Simulation summary

compound & method & remark & result \\
\hline
Pca21 HfO2(210) on P-6m2 WN(0001) & r²SCAN+rVV10 & this method missed its lab check & out-of-plane high-frequency dielectric constant of the film 4.69 \\
film of tetragonal NbPd3(101) on wolframite-type NiWO4(120) & r²SCAN+rVV10 & this method failed a lab check: work of separation & work of separation W_sep 2.29 J/m² \\
film of Mo3Si on Si(001), with H segregation & r²SCAN & - & interfacial energy σ 1.39 J/m² \\
film of rock-salt GdSb(100) on cubic PbTe(100) & r²SCAN+rVV10 & this method failed a lab check: work of separation & work of separation W_sep 1.10 J/m² \\